DFT results

Task: estimate the PBEsol result for the band of the scissor of OH2 bonded to Ga (the higher in wavenumber of 2 such; one mode per cell) on GaN(0001) with three OH and one H₂O per four surface Ga atoms (one adsorbate on each) (1.0 nm² cell) (remark: the slab has an unscreened polarization field).
Answer: harmonic vibrational frequency 1492 1/cm

Task: estimate the PBEsol at r2SCAN's lattice result for Mg(Si)-Hᵢ in α-quartz SiO₂ (No. 154) (charge -1, C1 symmetry, local vibrational mode: the 2nd highest of 3, a bend or wag of H across its bond to O, in a phonon gap) (remark: its lab check passed, but had no case like this).
Answer: harmonic mode frequency ω (72-site supercell, Brillouin zone sampled at one point) 987 1/cm

Q: What does PBEsol give for the band of the symmetric B-Cl stretch of Cl bonded to B (mixed with the motion of the slab's own bonds; Si-B stretch of B bonded to two Cl and Si; one mode per cell) at the reacting site after the step BCl3(g) → BCl2* + Cl* (at the two atoms of one dimer (bare Si and bare Si)) on otherwise H-covered Si(001)-2×1 (2.4 nm² cell) (remark: the product may have lower forms)?
A: The harmonic vibrational frequency is 443 1/cm.

Q: What does ωB97X-D3(BJ) give for gaseous HfOBr⁺ (singlet, cation of: bromooxohafnium)?
A: The harmonic frequency 1 of 3 (lowest to highest) is 177 1/cm, the harmonic frequency 2 of 3 (lowest to highest) is 309 1/cm and the harmonic frequency 3 of 3 (lowest to highest) is 1037 1/cm.

Q: What does rev-vdW-DF2 give for the band of the C-H stretch of CH bonded to two C (4 modes per cell) at the reacting site after the step aniline → NHPh* + H* (aniline dissociates at a bond to H) on bare Cu(111) (0.9 nm² cell) (remark: such values missed their lab check in r2SCAN+rVV10; the product may have lower forms)?
A: The intensity-weighted ⟨ν̃_harm⟩ is 3088 1/cm.

Task: estimate the r2SCAN+rVV10 result for the band of the Hf-O stretch of OH bonded to Hf (mixed with the motion of the slab's own bonds; one mode per cell) at the reacting site before the step O-H* + HfBr4 → O-HfBr3* + HBr on hydroxylated (-111) surface of monoclinic HfO₂ with 2.3 terminal OH/nm² and 2.3 bridging OH/nm² (1.3 nm² cell) (remark: such values missed their lab check in r2SCAN+rVV10; less sure, as it couples to atoms that were held).
Answer: harmonic vibrational frequency 538 1/cm

Q: What does RPBE at r2SCAN's lattice give for C(Si)-Hᵢ in beta-Si₃N₄ (charge -3, C1 symmetry, local vibrational mode: the 3rd highest of 3 found about its light atoms, a bend or wag of H across its bond to C) (remark: further local modes may be missing)?
A: The harmonic frequency is 1230 1/cm.

Q: What does rev-vdW-DF2 give for the band of the scissor of NH2 bonded to Al (3 modes per cell) at the reacting site before the step N-H* + Hf(NEtMe)4 → N-Hf(NEtMe)3* + HNEtMe on (10-10) face of AlN whose topmost Al atoms each carry one NH₂ and whose topmost N atoms each carry one H (0.9 nm² cell)?
A: The intensity-weighted ⟨ν̃_harm⟩ is 1521 1/cm.

Task: estimate the PBEsol result for the band of the O-H stretch of weakly hydrogen-bonded OH bonded to Ga (2 modes per cell) on hydroxylated (010) β-Ga₂O₃ (OH coverage: 5.8 nm⁻² terminal, 5.8 nm⁻² bridging) (1.4 nm² cell) (remark: such values missed their lab check in r2SCAN+rVV10).
Answer: intensity-weighted ⟨ν̃_harm⟩ 3654 1/cm

Task: estimate the RPBE result for Oᵢ-Oᵢ in diamond-cubic Ge (at the measured lattice, charge 0, Cs symmetry, local vibrational mode: the 2nd highest of 4, shared by the defect's O and O).
Answer: harmonic mode frequency ω (64-site supercell, Brillouin zone sampled at one point) 692 1/cm

Q: What does RPBE at r2SCAN's lattice give for Cᵢ-Hᵢ in 4H-SiC (4H polytype, charge -1, C1 symmetry, local vibrational mode: the 2nd highest of 7 found about its light atoms, a bend or wag of H across its bond to C) (remark: further local modes may be missing)?
A: The harmonic frequency is 1413 1/cm.

Q: What does ωB97X-D3(BJ) give for gaseous MoOI2⁺ (doublet, cation of: diiodooxomolybdenum)?
A: The harmonic frequency 1 of 6 (lowest to highest) is 54 1/cm, the harmonic frequency 2 of 6 (lowest to highest) is 139 1/cm, the harmonic frequency 3 of 6 (lowest to highest) is 209 1/cm, the harmonic frequency 4 of 6 (lowest to highest) is 269 1/cm, the harmonic frequency 5 of 6 (lowest to highest) is 350 1/cm and the harmonic frequency 6 of 6 (lowest to highest) is 1148 1/cm.

Q: What does ωB97X-D3(BJ) give for gaseous CHI2 (name: diiodomethyl radical)?
A: The harmonic frequency 1 of 6 (lowest to highest) is 105 1/cm, the harmonic frequency 2 of 6 (lowest to highest) is 134 1/cm, the harmonic frequency 3 of 6 (lowest to highest) is 538 1/cm, the harmonic frequency 4 of 6 (lowest to highest) is 769 1/cm, the harmonic frequency 5 of 6 (lowest to highest) is 1145 1/cm and the harmonic frequency 6 of 6 (lowest to highest) is 3263 1/cm.

Task: estimate the r2SCAN result for Y(Al)-Hᵢ in α-Al₂O₃ (No. 167) (charge -1, C3 symmetry, local vibrational mode: the highest of 2, an asymmetric Al-H-Y stretch) (remark: rough, as the stretch pulls hard on its neighbours).
Answer: harmonic frequency 2470 1/cm and ω_harm (defect H → D) 1758 1/cm

Task: estimate the rev-vdW-DF2 result for the band of the Ge-H stretch of GeH bonded to three Si (one mode per cell) at the reacting site after the step Si-H* + MoO2Cl2 → Si-MoO2Cl* + HCl on Si₀.₅Ge₀.₅(100)-(2×1) at 1 ML H coverage (one H on each dimer atom) (1.2 nm² cell) (remark: one random arrangement of the alloy; the product may have lower forms).
Answer: harmonic vibrational frequency 2005 1/cm

Task: estimate the ωB97X-D3(BJ) result for gaseous ZnClI⁻ (doublet, anion of: chloroiodozinc).
Answer: harmonic frequency 1 of 3 (lowest to highest) 71 1/cm, harmonic frequency 2 of 3 (lowest to highest) 180 1/cm and harmonic frequency 3 of 3 (lowest to highest) 297 1/cm

Q: What does ωB97X-D3(BJ) give for gaseous SnCl2⁺ (doublet, cation of: tin dichloride)?
A: The harmonic frequency 1 of 3 (lowest to highest) is 99 1/cm, the harmonic frequency 2 of 3 (lowest to highest) is 390 1/cm and the harmonic frequency 3 of 3 (lowest to highest) is 424 1/cm.

Task: estimate the HSE06 at r2SCAN's lattice result for C(O)-Hᵢ in HfZrO₄ (No. 7) (polar orthorhombic phase, Hf and Zr in alternate (001) planes, charge +1, at a 3-fold site of O, C1 symmetry, local vibrational mode: the highest of 4, mainly a stretch of C-H) (remark: the structure may be metastable in r2SCAN).
Answer: harmonic frequency 3080 1/cm

Task: estimate the ωB97X-D3(BJ) result for gaseous HfH2F (name: fluorodihydridohafnium) (remark: a structure keeps a stray imaginary mode).
Answer: harmonic frequency 2 of 6 (lowest to highest) 385 1/cm, harmonic frequency 3 of 6 (lowest to highest) 580 1/cm, harmonic frequency 4 of 6 (lowest to highest) 694 1/cm, harmonic frequency 5 of 6 (lowest to highest) 1612 1/cm and harmonic frequency 6 of 6 (lowest to highest) 1645 1/cm

Q: What does ωB97X-D3(BJ) give for gaseous WOF2 (name: difluorooxotungsten)?
A: The harmonic frequency 1 of 6 (lowest to highest) is 135 1/cm, the harmonic frequency 2 of 6 (lowest to highest) is 176 1/cm, the harmonic frequency 3 of 6 (lowest to highest) is 274 1/cm, the harmonic frequency 4 of 6 (lowest to highest) is 710 1/cm, the harmonic frequency 5 of 6 (lowest to highest) is 730 1/cm and the harmonic frequency 6 of 6 (lowest to highest) is 1111 1/cm.

Task: estimate the ωB97X-D3(BJ) result for gaseous InHCl2⁺ (doublet, cation of: dichlorohydridoindium).
Answer: harmonic frequency 1 of 6 (lowest to highest) 194 1/cm, harmonic frequency 2 of 6 (lowest to highest) 202 1/cm, harmonic frequency 3 of 6 (lowest to highest) 388 1/cm, harmonic frequency 4 of 6 (lowest to highest) 403 1/cm, harmonic frequency 5 of 6 (lowest to highest) 413 1/cm and harmonic frequency 6 of 6 (lowest to highest) 2056 1/cm

Q: What does ωB97X-D3(BJ) give for gaseous MnBr3 (name: manganese tribromide)?
A: The harmonic frequency 1 of 6 (lowest to highest) is 33 1/cm, the harmonic frequency 2 of 6 (lowest to highest) is 70 1/cm, the harmonic frequency 3 of 6 (lowest to highest) is 88 1/cm, the harmonic frequency 4 of 6 (lowest to highest) is 214 1/cm, the harmonic frequency 5 of 6 (lowest to highest) is 336 1/cm and the harmonic frequency 6 of 6 (lowest to highest) is 406 1/cm.

Q: What does ωB97X-D3(BJ) give for gaseous CoF(OH) (name: fluoro(hydroxo)cobalt)?
A: The harmonic frequency 1 of 6 (lowest to highest) is 133 1/cm, the harmonic frequency 2 of 6 (lowest to highest) is 160 1/cm, the harmonic frequency 3 of 6 (lowest to highest) is 592 1/cm, the harmonic frequency 4 of 6 (lowest to highest) is 617 1/cm, the harmonic frequency 5 of 6 (lowest to highest) is 761 1/cm and the harmonic frequency 6 of 6 (lowest to highest) is 3931 1/cm.

Task: estimate the RPBE at r2SCAN's lattice result for the point defect S(Zn) in cubic ZnS (charge -1, C1 symmetry, local vibrational mode: the only one, mainly a stretch of S-S) (remark: may depend on the cell's size and k-points).
Answer: harmonic frequency 420 1/cm